## In-Ga-Zn oxide (amorphous, 2:3:1 metal atomic ratio), O atom (bonded to 1 In, 1 Ga and 1 Zn; 2.43 Å from the defect) at an O vacancy (charge +2; the missing O was bonded to 1 In, 1 Ga and 1 Zn; nearest metals Zn at 1.7 Å, Ga at 1.9 Å, In at 2.3 Å, Ga at 3.5 Å and Ga at 3.8 Å)
DFT-r2SCAN results
remark: not checked against measurements; a learned potential made the glass; without the cell's charged background, about 0.2 eV higher per unit of positive charge; with the core hole its sign may differ
O 1s binding energy shift in the initial-state approximation, relative to the O mean in the pristine film: 0.10 eV
O 1s binding energy shift in the initial-state approximation, relative to the same atom without the defect: 0.82 eV

## amorphous In-Zn oxide (In:Zn = 5:1), O atom (bonded to 2 In and 2 Zn; 3.76 Å from the defect) at interstitial H (charge -1; as a hydroxyl; nearest metals Zn at 2.4 Å, In at 2.6 Å, In at 2.6 Å, In at 2.7 Å and In at 2.9 Å)
DFT-r2SCAN results
remark: not checked against measurements; a learned potential made the glass; metals trap two of the electrons, and in HSE06 such forms are almost never as stable as charge +1; includes a lasting rearrangement of the glass; without the cell's charged background, about 0.2 eV higher per unit of positive charge; with the core hole its sign may differ
O 1s binding energy shift in the initial-state approximation, relative to the O mean in the pristine film: -0.11 eV
O 1s binding energy shift in the initial-state approximation, relative to the same atom without the defect: 0.15 eV

## In-Ga-Zn oxide (amorphous, 1:4:1 metal atomic ratio), O atom (bonded to 1 In, 1 Ga and 1 Zn; 3.18 Å from the defect) at an O vacancy (charge 0; the missing O was bonded to 1 Ga and 2 Zn; nearest metals Zn at 1.5 Å, Ga at 1.7 Å, Zn at 1.9 Å, Ga at 3.2 Å and In at 3.6 Å)
DFT-r2SCAN results
remark: not checked against measurements; a learned potential made the glass; includes a lasting rearrangement of the glass; with the core hole its sign may differ
O 1s binding energy shift in the initial-state approximation, relative to the O mean in the pristine film: -0.55 eV
O 1s binding energy shift in the initial-state approximation, relative to the same atom without the defect: 0.14 eV

## non-crystalline In-Zn oxide of metal composition In:Zn = 2:1, O atom (neighbours In at 2.08 Å (which has 6 O), In at 2.10 Å (5 O), In at 2.23 Å (3 O); 2.43 Å from the defect) at an O vacancy with one H 3.1 Å away (charge -1; as H on metal; the missing O was bonded to 3 In; the metals nearest to the vacant site are In at 1.5 Å, In at 2.1 Å, In at 2.4 Å, Zn at 2.4 Å and In at 3.6 Å)
DFT-r2SCAN results
remark: not checked against measurements; a learned potential made the glass; it may ionize in a larger cell; metals trap two of the electrons, and in HSE06 such forms are almost never as stable as charge +1; includes a lasting rearrangement of the glass; without the cell's charged background, about 0.2 eV higher per unit of positive charge; with the core hole its sign may differ
O 1s binding energy shift in the initial-state approximation, relative to the O mean in the pristine film: -0.43 eV
O 1s binding energy shift in the initial-state approximation, relative to the same atom without the defect: -0.54 eV

## non-crystalline Ga-Zn oxide of metal composition Ga:Zn = 5:1, O atom (bonded to 2 Ga and 1 Zn; 2.51 Å from the defect) at an O vacancy (charge +2; the missing O was bonded to 3 Ga; nearest metals Ga at 2.2 Å, Ga at 2.5 Å, Ga at 2.6 Å, Ga at 3.1 Å and Zn at 3.1 Å)
DFT-r2SCAN results
remark: not checked against measurements; a learned potential made the glass; without the cell's charged background, about 0.2 eV higher per unit of positive charge; with the core hole its sign may differ
O 1s binding energy shift in the initial-state approximation, relative to the O mean in the pristine film: -0.13 eV
O 1s binding energy shift in the initial-state approximation, relative to the same atom without the defect: 0.51 eV

## non-crystalline Ga-Zn oxide of metal composition Ga:Zn = 1:1, O atom (bonded to 2 Ga and 2 Zn; to 2 Ga and 1 Zn without the defect; 2.96 Å from the defect) at an O vacancy (charge 0; the missing O was bonded to 2 Ga and 1 Zn; nearest metals Ga at 1.6 Å, Zn at 1.7 Å, Ga at 2.8 Å, Zn at 3.0 Å and Ga at 3.2 Å)
DFT-r2SCAN results
remark: not checked against measurements; a learned potential made the glass; with the core hole its sign may differ
O 1s binding energy shift in the initial-state approximation, relative to the O mean in the pristine film: 0.27 eV
O 1s binding energy shift in the initial-state approximation, relative to the same atom without the defect: -0.28 eV

## amorphous In-Ga-Zn oxide (In:Ga:Zn = 4:1:1), O atom (bonded to 3 In and 1 Zn; 3.31 Å from the defect) at an O vacancy (charge +2; the missing O was bonded to 2 In and 1 Ga; nearest metals In at 2.5 Å, Ga at 2.6 Å, In at 2.6 Å, In at 3.2 Å and In at 3.5 Å)
DFT-r2SCAN results
remark: not checked against measurements; a learned potential made the glass; without the cell's charged background, about 0.2 eV higher per unit of positive charge; with the core hole its sign may differ
O 1s binding energy shift in the initial-state approximation, relative to the O mean in the pristine film: 0.11 eV
O 1s binding energy shift in the initial-state approximation, relative to the same atom without the defect: -0.04 eV

## In-Ga-Zn oxide (amorphous, 10:1:1 metal atomic ratio), O atom (bonded to 4 In; 3.66 Å from the defect) at an O vacancy (charge +2; the missing O was bonded to 4 In; nearest metals In at 2.3 Å, In at 2.5 Å, In at 2.5 Å, In at 3.1 Å and In at 3.6 Å)
DFT-r2SCAN results
remark: not checked against measurements; a learned potential made the glass; without the cell's charged background, about 0.2 eV higher per unit of positive charge; with the core hole its sign may differ
O 1s binding energy shift in the initial-state approximation, relative to the O mean in the pristine film: 0.23 eV
O 1s binding energy shift in the initial-state approximation, relative to the same atom without the defect: 0.17 eV

## non-crystalline In-Zn oxide of metal composition In:Zn = 1:5, O atom (bonded to 2 In and 2 Zn; 3.24 Å from the defect) at an O vacancy (charge +2; the missing O was bonded to 1 In and 3 Zn; nearest metals Zn at 2.0 Å, Zn at 2.2 Å, Zn at 2.5 Å, In at 2.6 Å and In at 3.3 Å)
DFT-r2SCAN results
remark: not checked against measurements; a learned potential made the glass; without the cell's charged background, about 0.2 eV higher per unit of positive charge; with the core hole its sign may differ
O 1s binding energy shift in the initial-state approximation, relative to the O mean in the pristine film: 0.19 eV
O 1s binding energy shift in the initial-state approximation, relative to the same atom without the defect: 0.15 eV

## amorphous In-Ga-Zn oxide (In:Ga:Zn = 1:2:1), O atom (bonded to 2 Ga and 1 Zn; 3.17 Å from the defect) at an O vacancy (charge 0; the missing O was bonded to 1 In and 2 Ga; nearest metals Ga at 1.6 Å, Ga at 1.6 Å, In at 2.9 Å, Ga at 3.1 Å and Zn at 3.1 Å)
DFT-r2SCAN results
remark: not checked against measurements; a learned potential made the glass; with the core hole its sign may differ
O 1s binding energy shift in the initial-state approximation, relative to the O mean in the pristine film: 0.36 eV
O 1s binding energy shift in the initial-state approximation, relative to the same atom without the defect: -0.12 eV

## non-crystalline In-Ga oxide of metal composition In:Ga = 1:5, O atom (bonded to 2 In and 2 Ga; 3.85 Å from the defect) at an O vacancy holding two H (charge 0; as two H on metals; the missing O was bonded to 1 In and 2 Ga; nearest metals Ga at 2.0 Å, In at 2.0 Å, Ga at 2.4 Å, Ga at 3.0 Å and Ga at 3.2 Å)
DFT-r2SCAN results
remark: not checked against measurements; a learned potential made the glass; with the core hole its sign may differ
O 1s binding energy shift in the initial-state approximation, relative to the O mean in the pristine film: 0.62 eV
O 1s binding energy shift in the initial-state approximation, relative to the same atom without the defect: -0.02 eV

## amorphous In2O3 (a-In2O3), O atom (bonded to 4 In; 3.32 Å from the defect) at two interstitial H from a split H2 (charge 0; as one H on metal and a hydroxyl; the metals nearest to either H are In at 1.9 Å, In at 2.1 Å, In at 2.6 Å, In at 2.6 Å and In at 3.1 Å)
DFT-r2SCAN results
remark: not checked against measurements; a learned potential made the glass; includes a lasting rearrangement of the glass; with the core hole its sign may differ
O 1s binding energy shift in the initial-state approximation, relative to the O mean in the pristine film: -0.01 eV
O 1s binding energy shift in the initial-state approximation, relative to the same atom without the defect: -0.06 eV